DFT results

Crystal & System & Method & Remark & Energy barrier for permeation from the gas phase to the highest saddle point on the most favourable path through the glass [eV] & Diffusion barrier (highest point on the lowest-barrier path through the glass, relative to the lowest-energy site) [eV] & ZPE correction to the permeation barrier [eV] \\
\hline
Ta2O5 (amorphous) & one H2O molecule, at the migration bottleneck of one glass model, inside a ring with 7 Ta and 7 O members, centred 1.98 Å from the nearest atom before gas insertion, tightest contact 1.80 Å from guest H to host O & r2SCAN+rVV10 & not checked against measurements; a learned potential made the glass; bonds of the glass change; for the intact gas, which may also react with the glass; one of the path's saddles is unconfirmed, so the barrier may be too low; a lower path may be missing & 0.95 & 2.06 & 0.10 \\